Simulation summary

Within PBEsol on HSE06 geometries, a V(Ga) center in gallium phosphide (GaP) (charge -2, spin 1/2, about C3v symmetry, nucleus: Ga with 4 P at 2.32 to 2.39 Å, 4.48 Å from the atom with the most spin, mean of 6 alike) is found to have a Voronoi atomic spin population ρ of 0.001 electrons.